{"formula": "SnWS4", "sg": "Imma", "case": "+0.5% biaxial strain in the (001) plane", "xc": "DFT (PBE)", "average volume per atom [Å³ per atom]": 24}
{"formula": "WTa", "sg": "Cmme", "case": "-0.5% biaxial strain in the (100) plane", "xc": "PET-OMAD-S (machine-learned potential)", "average volume per atom [Å³ per atom]": 17}
{"formula": "HfZrGe2O8", "sg": "I-4", "case": "-0.75% biaxial strain in the (001) plane", "xc": "SevenNet-0 (machine-learned potential)", "average volume per atom [Å³ per atom]": 11}
{"formula": "AlCuAsBr", "sg": "I212121", "xc": "DFT (PBE)", "average volume per atom [Å³ per atom]": 26}